First-principles data

Crystal & Space group & Method & Remark & Mixing energy relative to Mg₃PdGa and Mg₃PdAl in the Pmmn structure [meV per atom] \\
\hline
Mg₆Pd₂AlGa intermetallic & Pmm2 & PET-MAD-S 1.6 (machine-learned potential) & doubtful: the cell and its end members may not have kept one structure & 1.526 \\